Calculated properties

optB88-vdW//rev-vdW-DF2 gives the elementary step CH3C(CH)N* → CH3C(C)N* + H* at the Al/Ni-terminated (110) surface of NiAl (remark: the same calculation in rev-vdW-DF2 missed its lab check) an activation energy from the adsorbed reactant of 1.05 eV.